formula & symmetry & case & method & remark & substitution energy [eV] \\
\hline
MgCdTe$_{2}$ & R3m & Ag incorporated on the Mg sublattice (AgMg) (site 1 of 2), 1 out of 8 & r2SCAN meta-GGA & - & 2.72 \\
SrRuTeO6 & P312 & F substituting for O, 1 in 18 & HSE06 hybrid DFT & - & -0.46 \\
CuAu$_{2}$Te$_{4}$ & C2/m & Br incorporated on the Te sublattice (BrTe) (7-fold site), 1 out of 16 & DFT (PBEsol) & - & -0.20 \\
CaLa$_{5}$S$_{8}$ & I$\bar{4}$ & Gd incorporated on the La sublattice (GdLa) (site 1 of 2), 1 out of 10 & HSE06 hybrid DFT & doubtful: the cells may be in different spin or electronic states, so their differences needn't come from the stated change & 0.39 \\
NiAl$_{7}$ & Fm$\bar{3}$m & Sn incorporated on the Al sublattice (SnAl) (next to 12 Al), 1 out of 28 & r²SCAN+SOC & - & 1.46 \\
Y$_{3}$CuAl$_{3}$Si$_{2}$ & P31m & Sn incorporated on the Al sublattice (SnAl), 1 out of 9 & r²SCAN+SOC & doubtful: it includes the strain energy of another functional's geometry & 0.41 \\
CaNb2Ru3 & P4/mmm & W substituting for Nb, 1 in 8 & PET-OMat-S (machine-learned potential) & - & 0.93 \\
Cd$_{4}$Zn$_{2}$Se$_{5}$Te & P3m1 & P incorporated on the Se sublattice (PSe) (site 2 of 5), 1 out of 15 & PET-OMat-S (machine-learned potential) & - & 1.59 \\